First-principles data

amorphous ternary oxide containing indium and gallium in a mole ratio of 3 to 1, O atom (of a hydroxyl; neighbours In at 2.13 Å (which has 6 O), Ga at 2.20 Å (5 O), In at 2.25 Å (6 O); H at 0.974 Å; 0.97 Å from the defect) at interstitial H (charge +1; as a hydroxyl; nearest metals Ga at 2.2 Å, In at 2.6 Å, In at 2.6 Å, In at 2.7 Å and In at 2.7 Å), smeared by 1 eV, energy axis anchored to the peak position measured for ZnO by r²SCAN with a full core hole (remark: such values missed their lab check; a learned potential made the glass) => energy position of peak 5 of 5 in the O K-edge X-ray absorption near-edge structure 544.8 eV
amorphous ternary oxide containing indium and gallium in a mole ratio of 2 to 1, O atom (neighbours Ga at 1.84 Å (which has 5 O), In at 2.06 Å (7 O), In at 2.13 Å (6 O)), pristine, quenched model 2, 1 eV broadening, energies calibrated against the measured ZnO peak by LAK with a full core hole on r²SCAN geometries (remark: such values missed their lab check; a learned potential made the glass) => energy position of peak 5 of 5 in the O K-edge X-ray absorption near-edge structure 543.6 eV